(0 0 1) CsTeSe3 surface (space group P21/c, #14), 6.5 Å film
functional: PBEsol
ionization potential: 3.55 eV